At the DFT-r2SCAN level, a (113)-oriented W₃Al₈ surface (space group C2/m, monoclinic) shows a γ_surf of 1.74 J m⁻².
According to DFT-r2SCAN, the (0001) surface of NaSmS2 (space group R-3m) has a γ_surf of 0.53 J m⁻².
At the DFT-r2SCAN level, a (311)-oriented Lu₂MgSe₄ surface (space group Fd3̄m, cubic) shows a γ_surf of 0.72 J m⁻².
At the DFT-r2SCAN level, a (101̄3)-oriented Be₁₉N₁₂S surface (space group P6₃/mmc, hexagonal) (remark: may be polar) shows a γ_surf of 1.96 J m⁻².
According to r2SCAN+rVV10, the (010) surface of NaAuNb4Br4F24 (space group P-1) (remark: perhaps lowered by a distortion) has a γ_surf of 0.36 J m⁻².
At the DFT-r2SCAN level, a (111)-oriented Nb₆NiCu surface (space group Pm3̄, cubic) shows a γ_surf of 2.30 J m⁻².
According to DFT-r2SCAN, the (103) surface of ScV2Pd4Sb4 (space group I-42m) has a γ_surf of 1.05 J m⁻².
At the DFT-r2SCAN level, a (221)-oriented TiO₂-II surface shows a γ_surf of 1.18 J m⁻². In experiments on TiO2 (rutile, P42/mnm), the mean surface energy is 2.2 J/m² (calorimetry).
According to DFT-r2SCAN, a (112̄2)-oriented Ni₄RhIn surface (space group P3m1, trigonal) has a γ_surf of 1.61 J m⁻².
At the DFT-r2SCAN level, a (101̄4)-oriented TlBiTe₂ surface (space group R3̄m, rhombohedral) shows a γ_surf of 0.21 J m⁻².
At the DFT-r2SCAN level, a (112)-oriented Fe₇CoRh₆ surface (space group P4/mmm, tetragonal) shows a γ_surf of 2.32 J m⁻².
At the DFT-r2SCAN level, the (0001) surface of ZnAt2 (space group P-3m1) shows a γ_surf of 0.03 J m⁻².